Formula & Space group & Case & Method & Remark & Result \\
\hline
HfN (hafnium mononitride) & Fm$\bar{3}$m & randomly placed Si atoms on Hf sites, 12.0 per 100 lattice sites, or 24% of the Hf sites, atoms at rest, averaged over directions & PBEsol + Kubo-Greenwood & not checked against measurements; the lattice partly rebuilt itself on relaxing; not fully relaxed & residual resistivity ρ$_{0}$ 168 uOhm cm; residual electrical resistivity normalized by defect concentration 14 μΩ cm per % of sites \\
RuSi (ruthenium monosilicide) & Pm$\bar{3}$m & randomly placed Si vacancies, 6.1 per 100 lattice sites, or 12% of the Si sites, atoms at rest, averaged over directions & LDA + Kubo-Greenwood on PBEsol geometries & not checked against measurements & residual resistivity ρ$_{0}$ 33.8 uOhm cm; residual electrical resistivity normalized by defect concentration 5.5 μΩ cm per % of sites \\
Al$_{6}$Re & Cmcm & randomly placed Re atoms on Al sites, 6.1 per 100 lattice sites, or 7% of the Al sites, atoms at rest, averaged over directions & LDA + Kubo-Greenwood on PBEsol geometries & not checked against measurements; the perfect host distorts too; many defects may have changed form on relaxing & residual resistivity ρ$_{0}$ 255 uOhm cm; residual electrical resistivity normalized by defect concentration 42 μΩ cm per % of sites \\
NiSi$_{2}$ (nickel disilicide) & Fm$\bar{3}$m & randomly placed interstitial H atoms, 2.9 per 100 lattice sites, atoms at rest, averaged over directions & r2SCAN + Kubo-Greenwood on PBEsol geometries & not checked against measurements; over 15% unsure, as the sampled cells differ; the extrapolation to zero broadening is over 20% unsure; unreliable and perhaps mostly an artifact, as the method gives even the perfect crystal a sizable resistivity & residual resistivity ρ$_{0}$ 2.7 uOhm cm; residual electrical resistivity normalized by defect concentration 0.93 μΩ cm per % of sites \\
Al2Ti & Cmmm & antisite disorder, long-range order parameter 0.74, where 1 is ordered and 0 random, atoms at rest, averaged over directions & r2SCAN + Kubo-Greenwood on PBEsol geometries & not checked against measurements; run without spin, though such a defect may be magnetic & residual resistivity ρ$_{0}$ 145 uOhm cm \\
FeSi$_{2}$ (iron disilicide) & P4/mmm & randomly placed Fe vacancies, 6.2 per 100 lattice sites, or 19% of the Fe sites, atoms at rest, averaged over directions & PBEsol + Kubo-Greenwood & not checked against measurements; may be somewhat high, as the method gives the perfect crystal a resistivity too; the host has few or slow carriers, so it may be off severalfold & residual resistivity ρ$_{0}$ 203 uOhm cm; residual electrical resistivity normalized by defect concentration 32 μΩ cm per % of sites \\
VSi$_{2}$ (vanadium disilicide) & P6$_{2}$22 & randomly placed Si vacancies, 5.8 per 100 lattice sites, or 9% of the Si sites, atoms at rest, averaged over directions & LDA + Kubo-Greenwood on PBEsol geometries & not checked against measurements; the host has few or slow carriers, so it may be off severalfold & residual resistivity ρ$_{0}$ 165 uOhm cm; residual electrical resistivity normalized by defect concentration 28 μΩ cm per % of sites \\
NiAl (nickel monoaluminide) & Pm$\bar{3}$m & randomly placed interstitial O atoms, 2.8 per 100 lattice sites, atoms at rest, averaged over directions & LDA + Kubo-Greenwood on PBEsol geometries & not checked against measurements; not fully relaxed & residual resistivity ρ$_{0}$ 32.3 uOhm cm; residual electrical resistivity normalized by defect concentration 11 μΩ cm per % of sites \\
a-CaSi & - & melt-quenched, atoms at rest & LDA + Kubo-Greenwood on PBEsol geometries & the same calculation in r2SCAN missed its lab check on glasses; the true value may be far higher, owing to localization; it may even be an insulator; a learned potential made the glass & residual resistivity ρ$_{0}$ 903 uOhm cm \\
WSi$_{2}$ (tungsten disilicide) & I4/mmm & randomly placed Ge atoms on Si sites, 12.2 per 100 lattice sites, or 18% of the Si sites, atoms at rest, averaged over directions & LDA + Kubo-Greenwood on PBEsol geometries & not checked against measurements; the extrapolation to zero broadening is over 20% unsure; the cells have too few levels near the Fermi level for a sure extrapolation; unreliable and perhaps mostly an artifact, as the method gives even the perfect crystal a sizable resistivity; the host has few or slow carriers, so it may be off severalfold & residual resistivity ρ$_{0}$ 3.1 uOhm cm; residual electrical resistivity normalized by defect concentration 0.25 μΩ cm per % of sites \\
Mo (molybdenum) & Im$\bar{3}$m & randomly placed interstitial C atoms, 3.0 per 100 lattice sites, atoms at rest, averaged over directions & LDA + Kubo-Greenwood on PBEsol geometries & not checked against measurements & residual resistivity ρ$_{0}$ 17.3 uOhm cm; residual electrical resistivity normalized by defect concentration 5.8 μΩ cm per % of sites \\
Al$_{3}$Hf & I4/mmm & randomly placed Al atoms on Hf sites, D022 structure, 6.2 per 100 lattice sites, or 25% of the Hf sites, atoms at rest, averaged over directions & LDA + Kubo-Greenwood on PBEsol geometries & not checked against measurements & residual resistivity ρ$_{0}$ 99.6 uOhm cm; residual electrical resistivity normalized by defect concentration 16 μΩ cm per % of sites \\